Calculated properties

GeNbTi (space group I4/mmm, tetragonal) by HSEsol => N(E) within ~0.4 eV of E_F 0.457 states/eV per atom